With spin-polarised G0W0 from HSE06, we obtain for hexagonal NiCsF3 (space group P6_3/mmc) a HSE06+G0W0 offset of the lowest empty d level above the conduction band minimum of 0.66 eV. Calculations on MnV2O4 (space group I41/a) (start: HSE06) with spin-polarised G0W0 from HSE06 yield a HSE06+G0W0 offset of the lowest empty d level above the conduction band minimum of 0.00 eV. Calculations on VO (space group Pmmn) (start: HSE06) with spin-polarised G0W0 from HSE06 yield a HSE06+G0W0 offset of the lowest empty d level above the conduction band minimum of 0.35 eV. Calculations on MnLiF4 (space group P2_1/c) with spin-polarised G0W0 from HSE06 yield a HSE06+G0W0 offset of the lowest empty d level above the conduction band minimum of 0.00 eV. With spin-polarised G0W0 from HSE06, we obtain for CrLaO3 (space group R-3c) a HSE06+G0W0 offset of the lowest empty d level above the conduction band minimum of 0.00 eV. Calculations on rock salt NiO (start: HSE06) with spin-polarised G0W0 from HSE06 yield a HSE06+G0W0 offset of the lowest empty d level above the conduction band minimum of 0.55 eV. Calculations on ilmenite-type NiMnO3 (space group R-3) (start: HSE06) with spin-polarised G0W0 from HSE06 yield a HSE06+G0W0 offset of the lowest empty d level above the conduction band minimum of 0.00 eV. With spin-polarised G0W0 from HSE06, we obtain for cubic MnCsF3 (start: HSE06) a HSE06+G0W0 offset of the lowest empty d level above the conduction band minimum of 1.99 eV.